Computed values

According to DFT-HSE06, tetragonal LiBS2 [I-42d, #122] has a calculated energy band gap of 3.33 eV.

According to r2SCAN+rVV10, hexagonal La2YI3 [P6322, #182] has a net spin moment of 0.00 μ_B/atom.

At the a study of an altermagnet's splitting in HSE06 (with r2SCAN's k-mesh correction) level, monoclinic SrCuF5 [C2/c, #15] (remark: from a coarse k-mesh) shows a mean AM spin splitting at the HSE06 level of 0.022 eV.

According to r2SCAN+U, rhombohedral AgTaF6 [R-3, #148] has a net spin moment of 0.00 μ_B/atom.

At the r2SCAN+U level, rhombohedral Ac2CoCrO6 [R-3, #148] shows a net spin moment of 0.30 μ_B/atom.

At the DFT-r2SCAN level, WPO4 [Amm2] shows a largest atomic magnetic moment of 0.85 Bohr magnetons, a net magnetization of 0.00 T and an energy change from FM to the most stable non-FM ordering of -83 meV per magnetic atom.

According to DFT-r2SCAN, cubic NiPt(CN)6 [Fm-3m, #225] has a heat of formation of 0.32 eV/atom.

According to DFT-r2SCAN, orthorhombic CaYB8 [Cmmm, #65] has a heat of formation of -0.56 eV/atom.